1. methylated amorphous SiO2 (a model of SiOCH), with 2.8 Si-CH3 and 1.4 OH per nm², reaction O-H* + MoOCl4 → O-MoOCl3* + HCl, 1.45 nm² cell: r2SCAN+rVV10 (remark: one patch of a glass that a learned potential made; the slab may have a lower form) d$_{TS}$(H–Cl) of the bond formed in the reaction 1.52 Å, d$_{TS}$(Mo–O) of the bond formed in the reaction 2.04 Å, d$_{TS}$(O–H) of the bond cleaved in the reaction 1.25 Å, d$_{TS}$(Mo–Cl) of the bond cleaved in the reaction 2.81 Å, lower bound on the magnitude of the imaginary vibrational frequency at the transition state 688 cm^-1, ZPE(TS) − ZPE(separated reactants) -0.11 eV
2. Si(111), with one H on each top Si atom, reaction Si-H* + MoO2Cl2 → Si-MoO2Cl* + HCl (ligand exchange on a hydrogen-ended surface), surface cell area 1.15 nm²: r2SCAN+rVV10 transition-state interatomic distance of the H–Cl bond made in the reaction 1.44 Å, transition-state interatomic distance of the Mo–Si bond made in the reaction 2.77 Å, TS bond length of the Si–H bond that is cleaved 2.03 Å, TS bond length of the Mo–Cl bond that is cleaved 2.64 Å, lower bound on the imaginary vibrational wavenumber of the transition state 312 cm^-1